1. Sc2Nb3Mn9Al intermetallic [Imma, orthorhombic]: DFT-PBEsol ρ_calc 7.47 g/cm³, energy above the convex hull of competing phases 11 meV atom⁻¹, density of states at the Fermi level 1.14 per eV per atom
2. TaMo2C2 (tantalum molybdenum carbide) [Cmc2_1, orthorhombic]: DFT (r2SCAN) volume 11.9 Å³/atom
3. Cu2RuO6 (copper ruthenium oxide) [P6_3/mcm, hexagonal]: DFT (r2SCAN) volume 9.9 Å³/atom
4. Th2Ag2N2TeSe(001) surface [P4mm, tetragonal]: DFT (r2SCAN) surface formation energy 0.66 J/m2
5. MnF3 (manganese fluoride) [I4_1/a, tetragonal]: r2SCAN+U+rVV10 maximum local moment m_max 3.30 Bohr magnetons, volume magnetization μ0M 0.67 T, energetic preference for ferromagnetism over the lowest-lying alternative ordering 13 meV per magnetic atom [expt.: MnF3 (monoclinic, C2/c): ordered moment = 4 μB (for Mn, 4.2 K)]
6. AlBO3 [I-4m2]: DD-r2SCANH bandgap difference (lowest direct − fundamental, DD-r2SCANH) 0.17 eV
7. NaCdBi [P4/nmm]: r2SCAN+rVV10 computed energy gap 0.00 eV
8. MnAl3Ge (manganese aluminum germanide) [P1, triclinic]: DFT (r2SCAN) ρ_calc 4.50 g/cm³, energy above the convex hull of competing phases 177 meV atom⁻¹, atomization energy per atom 3.58 eV/atom, density of states at the Fermi level 0.38 per eV per atom
9. Nb3P4 (niobium phosphide) [C2, monoclinic]: r2SCAN+rVV10 volume 17.9 Å³/atom
10. ReBO4 [I4_1/amd, tetragonal]: hybrid DFT (HSE06) formation energy from the elements -1.64 eV/atom
11. MgCo2O3 (magnesium cobalt oxide) [Cmc2_1, orthorhombic]: r2SCAN+U volume 11.9 Å³/atom
12. CoMnAsF [Pmm2, orthorhombic]: r2SCAN+rVV10 volume 13.6 Å³/atom